Simulation summary

3C-SiC (F-43m), Sn on C's site, neutral, 1e20 defects/cm³ by HSE06 (partly with r2SCAN force constants) + T-matrix and Boltzmann transport (remark: the same calculation in r2SCAN missed its lab check) -> average phonon-defect scattering rate at 2 THz 1.9 ns⁻¹, average phonon-defect scattering rate at 3 THz 31 ns⁻¹, average phonon-defect scattering rate at 4 THz 770 ns⁻¹, average phonon-defect scattering rate at 6 THz 70 ns⁻¹, average phonon-defect scattering rate at 8 THz 140 ns⁻¹, average phonon-defect scattering rate at 12 THz 120 ns⁻¹